Simulation summary

Compound	Symmetry	System	Functional	Remark	Result
ordered Sn0.2Si0.8C	#160	neutral Sn vacancy (V(Sn)), relative to the pure elements, supercell of 40 atoms	DFT-PBE	doubtful: it includes the strain energy of another functional's geometry	formation energy 3.46 eV
(11-20) ordered Cd0.5Zn0.5S surface	#160	thickness t = 8.0 Å	DFT-PBE	-	electron affinity 4.10 eV
TiNbAlC	#164	neutral Ti vacancy (V(Ti)), relative to the pure elements, supercell of 32 atoms	DFT (r2SCAN)	-	formation energy 5.92 eV
(110) LaAu surface	#221	thickness t = 15.8 Å	DFT-PBEsol	-	density of states within about 0.2 eV of the Fermi level 0.958 states/eV per atom
(001) CaC2 surface	#63	thickness t = 11.9 Å	rSCAN	-	work function 2.39 eV
Hf2ZrSe3S3	-	sheet	DFT-PBEsol	-	mean distance to the nearest neighbour 2.570 Å; height between the outermost atoms 3.213 Å; lattice constant a 6.341 Å; lattice constant b 10.99 Å; mean distance from Se to its 3 nearest neighbours 2.667 Å; mean distance from S to its 3 nearest neighbours 2.532 Å
(100) SnGeSi surface	#44	d_slab = 8.3 Å, hydrogen termination	PET-OMat-S (machine-learned potential)	-	surface energy relative to the bulk and H2 molecules 0.188 J/m²
(100) Co2NiSi6 surface	#139	thickness t = 7.5 Å	DFT-PBEsol	-	work function 5.08 eV